Simulation summary

According to CCSD(T)//PBE0-D3(BJ), the gas-phase reaction W(CH3)6 → W(CH2)(CH3)4 + CH4 (remark: the same calculation in ωB97M-V missed its lab check on main-group barriers) has an activation enthalpy at 298 K (one step) of 130.3 kJ mol⁻¹.
At the PBE0-D3(BJ) level, the gas-phase reaction Mo(OiPr)4 → MoH(OiPr)3 + Me2CO (remark: not checked against measurements; a ground state's spin is unsure) shows an enthalpy of activation at 298 K (one step) of 115.2 kJ mol⁻¹ and a Δ‡S (one step, 298 K, 1 bar) of -11 J/(mol K).
At the r2SCAN-D4//ωB97X-D3(BJ) level, the bimolecular gas-phase addition step H2 + MoO2I2 → MoH(O)(OH)I2 (remark: not checked against measurements) shows a 298 K activation enthalpy for the singlet channel measured from the separated-reactant asymptote of 168.1 kJ mol⁻¹.
At the PBE0-D3(BJ)//ωB97X-D3(BJ) level, the abstraction reaction MoCl5 + H → MoCl4 + HCl in the gas phase (remark: the same calculation in ωB97M-V missed its lab check on activation energies) shows an enthalpic barrier at 298 K from infinitely separated reactants along the triplet reaction path of -9.2 kJ mol⁻¹.
At the r2SCAN-D4//PBE0-D3(BJ) level, the gas-phase reaction TaF4(NiPr2) → TaHF4 + iPrN=CMe2 (remark: not checked against measurements; the saddle lies below the separated products) shows an enthalpy of activation at 298 K (one step) of 164.8 kJ mol⁻¹.
According to ωB97M-V//ωB97X-D3(BJ), the gas-phase reaction SiCl3(CH2CH2CH3) + SiH3OH → SiCl2(OSiH3)(CH2CH2CH3) + HCl (second reactant: a molecular model of a lone silanol, in its smallest model; surface modeled: silica) (remark: not checked against measurements; part of the path wasn't followed, so the barrier may be higher) has a 298 K activation enthalpy for the singlet channel measured from the separated-reactant asymptote of 58.0 kJ mol⁻¹.
At the CCSD(T)//PBE0-D3(BJ) level, the gas-phase reaction SiMe3Cl + HF → SiMe3F + HCl (remark: not checked against measurements; the barrier from the reactants' complex may be much higher) shows an enthalpy of activation, ΔH‡, at T = 298 K for a single step, with separated reactants as the zero of enthalpy of 119.2 kJ mol⁻¹.
According to PBE0-D3(BJ)//ωB97X-D3(BJ), the gas-phase silylation Ir(MeCp)(chd) + SiH4 → Ir(SiH3)(chd) + MeCpH (MeCpH: 1-methylcyclopentadiene, chd: 1,3-cyclohexadiene) (remark: not checked against measurements; the saddle lies below the separated products; part of the path wasn't followed, so the barrier may be higher) has a 298 K activation enthalpy for the singlet channel measured from the separated-reactant asymptote of 87.2 kJ mol⁻¹.
According to PBE0-D3(BJ), the gas-phase reaction TaEtCl4 → TaHCl4 + C2H4 (remark: not checked against measurements; the saddle lies below the separated products) has an enthalpy of activation at 298 K (one step) of 111.0 kJ mol⁻¹ and a Δ‡S (one step, 298 K, 1 bar) of -16 J/(mol K).
At the PBE0-D3(BJ)//ωB97X-D3(BJ) level, the gas-phase reaction RuO4 + Si(NH2)4 → RuO3(NHSi(NH2)3)(OH) (second reactant: a molecular model of an amino group; surface modeled: silicon nitride) (remark: not checked against measurements; spin-contaminated; part of the path wasn't followed, so the barrier may be higher) shows a 298 K activation enthalpy for the singlet channel measured from the separated-reactant asymptote of 116.1 kJ mol⁻¹.
At the ωB97M-V//ωB97X-D3(BJ) (ωB97X-V for some structures) level, the gas-phase reaction MoOCl4 + HOSiH2OSiH2OH → Mo(OSiH2OSiH2OH)(OH)Cl4 (second reactant: a molecular model of a pair of neighbouring silanols; surface modeled: silica) (remark: not checked against measurements; a proton relay through the neighboring OH wasn't searched, and can be far lower) shows a 298 K activation enthalpy for the singlet channel measured from the separated-reactant asymptote of 96.7 kJ mol⁻¹.
At the CCSD(T)//ωB97X-D3(BJ) level, the gas-phase protolysis SiBr4 + HCOOH → SiBr3OCHO + HBr (remark: the same calculation in ωB97M-V missed its lab check on activation energies; part of the path wasn't followed, so the barrier may be higher; its basis overbinds saddles with such heavy atoms, so the barrier is probably too low) shows a 298 K activation enthalpy for the singlet channel measured from the separated-reactant asymptote of 79.3 kJ mol⁻¹.